crystal	case	method	remark	atoms-in-molecules (AIM) charge on Li at the saddle of the easiest diffusion jump [e]	volume of the Bader basin of Li at the easiest hop's saddle [Å³]	local moment on the Li atom at the top of the lowest migration barrier [Bohr magnetons]	distance from Li to its nearest atom at the easiest hop's saddle [Å]
lithium interstitial in amorphous TaB2	starting positions at the largest voids, after relaxation, mean over sites	r²SCAN	a learned potential made the glass	0.81	2.5	0	2.00